Computed values

compound; space group; case; functional; result
orthorhombic Si6C5Sn; Pmm2; -; GFN1-xTB (tight binding); D(E) averaged from about 0.4 eV below to about 0.4 eV above EF 0.135 states/eV per atom
TaNbC2; P4/mmm; (110) surface, 6.7 Å film; PBEsol; D(E) averaged from about 0.2 eV below to about 0.2 eV above EF 0.394 states/eV per atom
trigonal ZrSSe; P-3m1; -; rev-vdW-DF2; mean atomic volume 24.0 A^3/atom
tetragonal tungsten disilicide; I4/mmm; (001) surface plane, 11.8 Å thick; LDA; D(E) averaged from about 0.2 eV below to about 0.2 eV above EF 0.532 states/eV per atom